First-principles data

Q: What does r2SCAN+rVV10//rev-vdW-DF2 give for SiHCl₃ adsorbed at 2.9 CH₂CHCH₂ nm⁻² precoverage on the Ni-terminated δ-Ni₂Si(100) surface (axes b<a<c) (1.05 nm² surface supercell) (remark: the same calculation in rev-vdW-DF2 missed its lab check on clean surfaces; the layer rearranges into a higher form than its reference, and a lower one may exist; a pose with a barely broken bond is lower; an adsorbed state may be short-lived; it may split as it lands)?
A: The ΔE_ads relative to the clean surface (positive = weaker adsorption) is 1.08 eV.

Q: What does r2SCAN on r2SCAN+rVV10 geometries give for an O atom (bonded to S, and to Si and Ti of the surface) of intact adsorbed SO2 on bare, unpassivated (001) surface of the C54 polymorph of TiSi₂ (adsorbate coverage of 0.64 per nm²) (remark: the thin slab distorts; the surface is metastable, as it has a lower form; at best metastable, as a reacted form is lower)?
A: The ground-state partial charge on O from Bader analysis is -1.35 e, the atoms-in-molecules (AIM) charge on O with the core vacancy present and its charge counted is -0.85 e and the core-hole-induced increase in the adsorbate's Bader electron count (overestimates CT) is 0.58.

Task: estimate the LAK on r2SCAN geometries result for an In atom (bonded to 6 O; 3.79 Å from the defect) at interstitial H (charge +1; as a hydroxyl; nearest metals Ga at 2.5 Å, In at 2.6 Å, In at 2.7 Å, In at 2.8 Å and In at 2.8 Å) in a-InGaZnO (In:Ga:Zn = 3:2:1) (remark: such values missed their lab check, which had only other elements; a learned potential made the glass).
Answer: ¹¹⁵In C_Q 167 MHz

Task: estimate the DFT-HSE06 result for the complex formed by carbon in an interstitial position and a substitutional zinc impurity in diamond cubic Si (space group Fd-3m) (net magnetization 0 μB (q = 0), 1 μB (q = -1), metastable geometry for q = -1) (remark: it has rearranged away from the named sites; the same atoms are lower as another defect; one charge would lose its carrier to a band; such barriers missed their lab check, and real ones can be far lower).
Answer: classical activation energy for electron capture at charge 0, from the CC diagram 0.06 eV

Q: What does DFT-HSE06 give for palladium incorporated on the titanium sublattice in tetragonal SrTiO₃ (space group I4/mcm) (total magnetic moment 0 μB for q = 0 and 1 μB for q = -1) (remark: depends on the cell's size; may include a distortion of the host itself)?
A: The mass-weighted atomic displacement between the relaxed 0 and -1 charge states is 2.12 amu^½ Å and the largest shift in atomic position between the relaxed 0 and -1 charge states is 0.19 Å.

Task: estimate the DFT-r2SCAN result for an O atom (bonded to 2 In and 1 Ga; 3.54 Å from the defect) at interstitial H (charge +1; as a hydroxyl; nearest metals In at 2.7 Å, In at 2.8 Å, In at 3.0 Å, Ga at 3.2 Å and Ga at 3.3 Å) in low-density a-InGaZnO₄ (ρ = 5.53 g/cm³) (remark: such values missed their lab check; a learned potential made the glass; includes a lasting rearrangement of the glass).
Answer: oxygen-17 quadrupolar coupling C_Q 4.18 MHz and asymmetry parameter of the nuclear quadrupole interaction 0.47

Q: What does DFT-r2SCAN give for an O atom (bonded to 1 In and 2 Ga; 3.79 Å from the defect) at interstitial H (charge -1; as H on metal; nearest metals In at 1.8 Å, In at 2.2 Å, In at 2.5 Å, Ga at 3.0 Å and Ga at 3.2 Å) in amorphous In-Ga-O with In:Ga = 1:1 (remark: such values missed their lab check; a learned potential made the glass; usually not the lowest form at this charge)?
A: The oxygen-17 quadrupolar coupling C_Q is 5.66 MHz and the asymmetry parameter of the nuclear quadrupole interaction is 0.53.

Q: What does rev-vdW-DF2 give for Cu(cyclo[CCHCHCHCH]) adsorbed on Cu(111) (remark: an adsorbate's ring lies on the surface, and has nearly left its metal)?
A: The total net Bader charge summed over the adsorbate atoms is -0.34 e, the adsorption-induced work function shift Δφ for a surface area of 0.9 nm² per adsorbate is -0.58 eV and the highest harmonic vibrational frequency of the adsorbate is 3108 cm-1.

Q: What does r2SCAN on HSE06 geometries give for Mg on C's site next to interstitial H in C (space group Fd-3m) (charge +1, spin 1, about C3v symmetry, nucleus: C with 4 C at 1.50 to 1.60 Å and 1 Mg at 1.99 Å, 1.53 Å from the atom with the most spin, mean of 3 alike)?
A: The site spin magnetisation (Voronoi-cell integration) is 0.004 electrons.

Q: What does r2SCAN ΔSCF on r2SCAN+rVV10 geometries give for a surface Al atom (bonded to 3 N and F; 1.8 Å below the adsorbate-free surface's top heavy atom) beside intact adsorbed WF6 on (0001) surface of AlN with three fluorine atoms for every four outermost aluminum atoms (adsorbate coverage of 1.00 per nm²) (remark: its lab check passed, but had no case like this; the slab has an unscreened polarization field; a bond of the surface opens)?
A: The final-state term of ΔE_B(Al 2p3/2) relative to the substrate peak is 0.28 eV.

Task: estimate the HSE06 ΔSCF on r2SCAN+rVV10 geometries result for a surface Hf atom (bonded to 6 O, and to F of the adsorbate; 0.9 Å below the adsorbate-free surface's top heavy atom; one of 2 alike) beside reacted F2 (split into 2 × F (on Hf)) on hydroxylated (001) surface of monoclinic HfO₂ with 7.6 bridging OH groups per nm² (adsorbate coverage of 0.95 per nm²) (remark: its lab check passed, but had no case like this; its calibration, in a metal, may not carry over; other products may be lower; less sure for a transition metal in a compound).
Answer: Hf 4f7/2 core-level binding energy (CLBE, from the surface's pre-adsorption vacuum level, aligned to one measured peak) 21.26 eV

Task: estimate the DFT-HSE06 result for CH_S in free-standing monolayer 1T-ZrS₂ (remark: not checked against measurements).
Answer: formation energy when neutral (from graphite, H2 gas and α-S) 4.18 eV

Q: What does r2SCAN+rVV10 give for Cd-substituted wurtzite ZnS (16.7% cation-site substitution) (single-domain, fully relaxed Zn₄₀Cd₈S₄₈ supercell, one special quasi-random structure) (remark: not checked against measurements)?
A: The piezoelectric charge constant d33 is 3.3 pm/V, the piezoelectric charge constant d31 is -2.0 pm/V, the piezoelectric charge constant d15 is -5.9 pm/V and the effective d33,f of a film clamped by its substrate, along c is 1.97 pm/V.

Q: What does PBEsol on r2SCAN geometries give for a single interstitial Ta atom in a-Ru₃₇Ta₃₇N₂₆ (initially placed in the largest voids and relaxed, averaged over sites) (remark: not checked against measurements; a learned potential made the glass)?
A: The incorporation energy with respect to bulk Ta is 0.11 eV.

Q: What does PBEsol on HSE06 geometries give for the complex formed by hydrogen in an interstitial position and gallium incorporated on the hafnium sublattice in ordered Hf₀.₅Zr₀.₅O₂ (space group Pc) (polar orthorhombic phase, Hf and Zr in alternate (001) planes, charge -1, spin 1/2, about C1 symmetry, nucleus: H with 1 O at 1.02 Å, 1 Ga at 1.90 Å and 1 Hf at 2.56 Å, part of the defect, 1.9 Å from the atom with the most spin) (remark: this charge is never the stable one)?
A: The isotropic hyperfine constant a of the ¹H nucleus is 55.0 MHz, the electron–nuclear dipolar coupling A_dip of ¹H (A∥ = A_iso + 2A_dip) is 25.3 MHz and the site spin magnetisation (Voronoi-cell integration) is 0.205 electrons.

Q: What does r2SCAN+rVV10 give for a free-standing (101)-oriented anatase TiO₂ film (I41/amd, 6 cation layers thick) ((2×1) surface supercell, unpassivated, 1 Al_Ti + 1 F_O per 39 Å², dopants in the top cation layer) (remark: not checked against measurements; the k-mesh can miss a band edge)?
A: The dopant-side surface ionization potential is 7.78 eV, the far-side ionization potential (IP) is 7.70 eV, the dopant-side electron affinity is 5.16 eV, the electron affinity of the far surface is 5.08 eV and the computed energy band gap (counting any surface states) is 2.63 eV.

Q: What does r2SCAN+rVV10 give for B1-phase AlN with B occupying 4.17% and Y occupying 4.17% of cation sites (fully relaxed Al₄₄B₂Y₂N₄₈ supercell, one special quasi-random structure)?
A: The effective coordination number of aluminum is 5.7, the average bond length of Al is 2.025 Å, the effective coordination number of yttrium is 6.0, the average bond length of Y is 2.217 Å, the effective coordination number of boron is 3.0 and the average bond length of B is 1.491 Å.

Task: estimate the DFT-HSE06 result for the complex formed by a vacant yttrium site and fluorine incorporated on the oxygen sublattice in cubic Y₂O₃ (charge -1, spin 1/2, on the Y site with 6 O at a mean 2.28 Å, about C1 symmetry, nucleus: O with 4 Y at 2.26 to 2.32 Å, 2.79 Å from the atom with the most spin) (remark: this charge is never the stable one).
Answer: integrated p spin density inside the atomic PAW sphere 0.038 electrons

Task: estimate the r2SCAN with a full core hole result for an O atom (neighbours Zn at 1.97 Å (which has 4 O), Zn at 2.02 Å (4 O), In at 2.15 Å (5 O), In at 2.32 Å (5 O)) in amorphous In-Zn oxide (In:Zn = 1:1) (defect-free, quenched sample 5, 1 eV broadening, energy scale calibrated to ZnO's measured peak) (remark: not checked against measurements; a learned potential made the glass).
Answer: oxygen K-edge photoabsorption cross section at peak 1 of 3 0.98 Mb, oxygen K-edge photoabsorption cross section at peak 2 of 3 0.88 Mb and oxygen K-edge X-ray absorption cross section at peak 3 of 3 0.51 Mb

Q: What does ωB97M-V/SMD//B3LYP-D4 give for the aqueous cleavage of the Ti-N bond of Ti(NH2)3-NHTi(NH2)3 (a cluster model of a nitrogen-rich nitride of Ti) by HCl (3 further explicit waters, etchant at 1 mol/L, its parts already together, direct path with no adduct) (remark: this method missed its lab check; includes the metal's uptake of water; the metal may hold too few waters; forms with a further bridge, which can be much lower, were left out)?
A: The ΔE_el(separated reactants → reactant complex) is -546.6 kJ mol⁻¹, the ΔE‡ for Ti–N cleavage relative to separated reactants is -472.9 kJ mol⁻¹ and the electronic energy of the product complex relative to the isolated reactants is -521.8 kJ mol⁻¹.

Task: estimate the r2SCAN+rVV10 result for a Cl atom (bonded to 3 Mo of the surface; one of 4 alike) of reacted GeCl4 (split into Ge (on Mo) and 4 × Cl (on Mo)) on bare Mo(110) (coverage 0.89 per nm²) (remark: other products may be lower).
Answer: shortest Cl–Mo_surf bond distance 2.51 Å, length of the longest bond from chlorine to surface molybdenum 2.59 Å and perpendicular height above the outermost heavy atom of the adsorbate-free substrate 1.9 Å

Task: estimate the DFT-r2SCAN result for a single O atom inserted into amorphous Ru₅₀Zr₅₀ (in one cell, at the most stable site, with nearby atoms Zr 2.18, Zr 2.18, Zr 2.22, Ru 2.23, Zr 2.33, Zr 2.60 Å away) (remark: a learned potential made the glass).
Answer: lowest of the three O vibrational frequencies with host atoms fixed 274 cm-1, frozen-host O vibrational frequency ν_2 (second of three in ascending order) 377 cm-1 and highest of the three O vibrational frequencies with host atoms fixed 432 cm-1

Task: estimate the DFT-r2SCAN result for an O atom (bonded to 1 Ga and 3 Zn; 3.26 Å from the defect) at an O vacancy holding two H (charge 0; as two H on metals; the missing O was bonded to 2 Ga and 1 Zn; nearest metals Ga at 1.7 Å, Ga at 2.0 Å, Zn at 2.4 Å, Zn at 3.0 Å and Zn at 3.3 Å) in amorphous Ga-Zn-O with Ga:Zn = 1:1 (remark: such values missed their lab check; a learned potential made the glass).
Answer: oxygen-17 quadrupolar coupling C_Q -2.65 MHz and asymmetry parameter of the nuclear quadrupole interaction 0.59

Q: What does r2SCAN+rVV10 with HSE06 band edges give for indium incorporated on the lead sublattice in galena (PbS) (remark: a charge may not be stable; a further charge may be stable; this method missed its lab check)?
A: The maximum stable charge state is 1 e and the lowest stable charge state q is -1 e.

Q: What does harmonic transition-state theory on r2SCAN+rVV10//rev-vdW-DF2 give for the cleavage of AlH(CH₃)I* into AlH(CH₃)* and I* on the Al/Cu-terminated (101) surface of θ-phase CuAl₂ (remark: the same calculation in rev-vdW-DF2 missed its lab check on barriers; the saddle has no imaginary mode on a rigid slab)?
A: The log10 of the forward rate coefficient in s⁻¹ at 200 °C is 12.8, the log10 of the forward rate coefficient in s⁻¹ at 300 °C is 12.8, the log10 of the forward rate coefficient in s⁻¹ at 400 °C is 12.8, the 300 °C reverse rate constant per site at unit coverages, log10(k/s⁻¹) is 11.6 and the log10 of the reactive uptake coefficient per gas-surface collision at T = 300 °C is 0.0.

Q: What does HSE06 ΔSCF give for a Hf atom (bonded to 6 O at 2.01 to 2.28 Å; 2.1 Å from the defect's centre; 3.8 Å into the amorphous HfO2 from the interface) at an O vacancy (charge 0; 3.1 Å into the amorphous HfO2 from the interface) in a stack of amorphous HfO2 on amorphous InGaZn4O7 (remark: atoms' shifts narrowly missed their lab check; one small model of the interface; includes a wider rearrangement of the stack; the frozen core made Hf's shifts 21% too large in test molecules)?
A: The Hf 4f chemical shift relative to the same atom in the absence of the defect is -0.85 eV.

Task: estimate the HSE06 on r2SCAN geometries result for an O atom (bonded to 2 In, 1 Ga and 1 Zn; 3.18 Å from the defect) at interstitial H (charge -1; as H on metal; nearest metals Zn at 1.7 Å, Ga at 2.0 Å, Zn at 2.0 Å, Ga at 3.1 Å and Zn at 3.2 Å) in a-InGaZnO (In:Ga:Zn = 2:1:2) (remark: such values missed their lab check; a learned potential made the glass; usually not the lowest form at this charge).
Answer: oxygen-17 quadrupolar coupling C_Q 3.72 MHz

Task: estimate the DD-PBE0 on HSE06 geometries result for the complex formed by lithium in an interstitial position and iron incorporated on the gallium sublattice in β-Ga₂O₃ (charge +1, spin 5/2, on the Ga site with 6 O at a mean 2.00 Å, about C1 symmetry, nucleus: Li with 4 O at 1.74 to 2.23 Å and 3 Ga at 2.31 to 2.60 Å, part of the defect, 3.68 Å from the atom with the most spin).
Answer: isotropic hyperfine constant a(⁷Li) 0.88 MHz, ⁷Li dipolar hyperfine coupling T (A∥ = a_iso + 2T) 0.67 MHz, ⁷Li quadrupolar coupling constant C_Q -0.42 MHz and site spin magnetisation (Voronoi-cell integration) 0.006 electrons

Q: What does DFT-r2SCAN give for Sn on Ga's site next to interstitial F in wurtzite GaN (space group P63mc) (charge 0, Cs symmetry, local vibrational mode: the 6th highest of 6, in a phonon gap) (remark: its lab check passed, but had no case like this)?
A: The vibrational frequency in the harmonic approximation is 378 cm-1.

Task: estimate the harmonic transition-state theory on rev-vdW-DF2 result for Hf–Cp bond cleavage in CpHf(N(CH₃)₂)2* yielding Hf(N(CH₃)₂)2* and surface-bound Cp on the Hf/N termination of HfN(100) (remark: this method missed its lab check on barriers; the barrier may be too low, as DFT didn't follow the whole path; a much lower path may exist; DFT didn't follow the whole path).
Answer: log10 of the forward rate coefficient in s⁻¹ at 200 °C 1.3, log10 of the forward rate coefficient in s⁻¹ at 300 °C 3.3, log10 of the forward rate coefficient in s⁻¹ at 400 °C 4.8 and 300 °C reverse rate constant per site at unit coverages, log10(k/s⁻¹) 2.5

Task: estimate the PBEsol ΔSCF on HSE06 geometries result for an N atom (bonded to 1 Ge at 1.89 Å and 3 Ga at 1.91 to 1.98 Å; bonded to the added Ge; 1.6 Å into the GaN from the interface at the Ga face (0001) of GaN) at a Ga dangling bond (backed by three N) with Ge in place of the Ga (charge +1; spin moment 1 μB; 0.7 Å into the GaN from the interface at the Ga face (0001) of GaN) in a stack of SiO₂/GaN (polar faces) (remark: atoms' shifts narrowly missed their lab check; one small model of the interface; the mean of any spin-split line).
Answer: N 1s chemical shift relative to the same atom in the absence of the defect 0.94 eV

Task: estimate the r2SCAN+rVV10 result for a 5-atom Zn cluster on 4H-SiC(0001), with one H on each top Si atom (unreacted with the surface) (remark: this method missed its lab check; a larger cell may hold a lower, longer shape).
Answer: energy difference between heaped or upright and flat-lying structures (former minus latter) -0.34 eV